GGA-PBEsol gives an oxygen-for-nitrogen substitution (site 3 of 5) in W4CrN5 (Amm2) (20% O) a lattice constant a of 2.860 Å, a lattice constant b of 2.836 Å, a lattice constant c of 24.52 Å, a mean distance from the doped site to its 6 nearest neighbours of 2.224 Å and a change in volume per atom of 2.851 %.

LDA predicts that a sheet of MoSTe (R3m) (2 layers) (remark: doubtful) has an electron affinity of 3.6 eV.

GGA-PBEsol gives the (110) surface of LiMg2Pt (Fm-3m) (9.0 Å film) a density of states within about 0.2 eV of the Fermi level of 0.425 states/eV per atom.

r²SCAN gives the (110) surface of diamond cubic silicon (17.4 Å film, hydrogen-capped) a calculated band gap of 1.1 eV. Experimentally, bulk Si (diamond structure, Fd-3m) has a band gap of 1.1 eV (0 K).

MS2 gives an arsenic-for-sulfur substitution in PbSnS2 (R-3m) (1 in 14) a calculated gap between filled and empty levels of 0.000 eV.

GGA-PBE gives the (100) surface of Ca3GaAl2Sb (Imm2) (4.3 Å film) a surface energy of 0.7 J/m².

r²SCAN predicts that CoCu (C2/m) has a density of states within about 0.2 eV of the Fermi level of 0.587 states/eV per atom, a mean Fermi velocity of 4.053 10⁵ m/s, a spin polarisation near the Fermi level of -51.57 % and a largest spin moment on one atom of 1.814 μB.

GGA-PBEsol predicts that a germanium-for-aluminum substitution (site 1 of 2) in ordered AlTa0.25Nb0.75O4 (Immm) (1 in 4) (remark: doubtful: the moment doesn't fit the electron count, so bands are partly filled on this k-mesh) has a net spin moment of the cell of 0.893 μB and a largest spin moment on one atom of 0.294 μB.

GGA-PBEsol gives a molybdenum-for-tantalum substitution in TaNbO5 (Pmc21) (1 in 4) a lattice constant a of 3.544 Å, a lattice constant b of 11.97 Å, a lattice constant c of 5.650 Å, a mean distance from the doped site to its 5 nearest neighbours of 1.883 Å and a change in volume per atom of -0.921 %.

rev-vdW-DF2 predicts that a neutral hydrogen interstitial defect in ordered Hf0.5Zr0.5STe (Pm) (24-atom cell, from the pure elements) has a formation energy of 0.9 eV.

GGA-PBE gives the (10-10) surface of Ti4Al2CN (P-3m1) (13.1 Å film) a work function of 3.8 eV.

HSE gives Ge2BiSbTe5 (Cm) (remark: doubtful: the step to a band edge, which was taken from another method's bands, may not hold here) a calculated band gap of 0.2 eV.

optB88-vdW predicts that a neutral hydrogen interstitial defect in ordered SnSSe0.5Te0.5 (P3m1) (36-atom cell, from the pure elements) has a formation energy of 0.2 eV.

GGA-PBE predicts that LaAlTa2O8 (Cm) has a mean electron effective mass of 1.19 electron masses.

GGA-PBE gives the (010) surface of InAl2AsSb2 (Cm) (4.4 Å film) an electron affinity of 3.7 eV.

MACE-MPA-0 (machine-learned potential) gives TiMoSi4 (F222) a volume of 14 Å³ per atom.

GGA-PBE predicts that NbMoS4 (P-6m2) has a density of states within about 0.4 eV of the Fermi level of 0.364 states/eV per atom.

PET-OMat-S (machine-learned potential) gives CaAg3 (Pm-3m) a volume of 21 Å³ per atom.

r²SCAN predicts that Mg2AgAu (P4/mmm) (remark: doubtful: the cell and its end members may not have kept one structure) has an energy of mixing from MgAu and MgAg in the Pm-3m structure of -6.167 meV/atom.

GGA-PBEsol predicts that the (111) surface of Ag3Zn (Pm-3m) (11.5 Å film) has a work function of 4.6 eV.

LDA predicts that a neutral native tellurium interstitial in Al2CTe (R3m) (28-atom cell) has a calculated gap between filled and empty levels of 0.037 eV.

GGA-PBE gives a germanium-for-aluminum substitution (next to 3 N) in ordered In1.5Al1.5N2P (P3m1) (11.1% Ge) a density of states within about 0.4 eV of the Fermi level of 0.095 states/eV per atom.

PBE+D3 predicts that the (001) surface of Au (Fm-3m) (4.1 Å film) has a density of states within about 0.2 eV of the Fermi level of 0.302 states/eV per atom.

PET-OMAD-S (machine-learned potential) gives the (11-20) surface of BaMg2P2 (P-3m1) (13.2 Å film) a surface energy of 0.8 J/m².